According to r2SCAN+U shifted to the HSE06 gap, trigonal Ra₃Fe₂CmO₉ (P3̄m1) has a real part of the refractive index at 589 nm with the electric field perpendicular to c of 3.28 and a refractive index along the c axis at 589 nm of 3.95. At the r2SCAN shifted to the HSE06 gap level, monoclinic SrCa₃Hf₄O₁₂ (Pm) shows a refractive index for 589 nm light polarised parallel to the b-axis of 1.98, an index of refraction at 589 nm for light polarized 29° from the c-axis of 1.99 and an index of refraction at 589 nm along a principal axis tilted 29° from a of 1.99. According to r2SCAN+U+rVV10 shifted to the HSE06 gap, trigonal NiS₂O₆F₂ (P3̄) has a real part of the refractive index at 589 nm with the electric field perpendicular to c of 1.61 and a refractive index along the c axis at 589 nm of 1.54. According to r2SCAN+U shifted to the HSE06 gap, monoclinic CoAl₂F₉ (C2/m) has an index of refraction at 589 nm along a principal axis tilted 33° from a of 1.43, an index of refraction at 589 nm for light polarized 33° from the c-axis of 1.46 and a refractive index n at 3° from [010] (λ = 589 nm) of 1.46.